First-principles data

Calculations on an O atom (bonded to 3 Ir of the surface) of reacted N2O (split into N2 (on Ir) and O (on Ir)) on clean (111) surface of iridium (adsorbate coverage of 0.98 per nm²) with r2SCAN+rVV10 (remark: other products may be lower) yield a shortest O–Ir bond length to the surface of 2.03 Å, a longest adsorbate–surface O–Ir bond of 2.04 Å and a vertical position with respect to the top non-H surface atom prior to adsorption of 1.3 Å.